{"formula": "Ti2NiPdCu2In2", "sg": "P-4m2", "xc": "r2SCAN", "ρλ figure of merit along the worst transport axis [×10⁻¹⁶ Ω m²]": 19.6}
{"formula": "Sc2AgSe", "sg": "Cmcm", "xc": "r2SCAN", "ρλ figure of merit along the worst transport axis [×10⁻¹⁶ Ω m²]": 50.9}
{"formula": "Mn5As", "sg": "C2/m", "xc": "r2SCAN", "ρλ figure of merit along the worst transport axis [×10⁻¹⁶ Ω m²]": 34.1}
{"formula": "ScAg3", "sg": "Pmmn", "xc": "r2SCAN", "ρλ figure of merit along the worst transport axis [×10⁻¹⁶ Ω m²]": 22.2}
{"formula": "MgCo4Ge6", "sg": "I-42m", "xc": "r2SCAN", "ρλ figure of merit along the worst transport axis [×10⁻¹⁶ Ω m²]": 64.8}
{"formula": "PdGeTe4", "sg": "Cmc21", "xc": "r2SCAN+rVV10", "ρλ figure of merit along the worst transport axis [×10⁻¹⁶ Ω m²]": 76.2}
{"formula": "VPd6Tl", "sg": "P4/mmm", "xc": "r2SCAN", "ρλ figure of merit along the worst transport axis [×10⁻¹⁶ Ω m²]": 44.5}
{"formula": "Sr3In3Ga", "sg": "C2/m", "xc": "r2SCAN", "ρλ figure of merit along the worst transport axis [×10⁻¹⁶ Ω m²]": 229}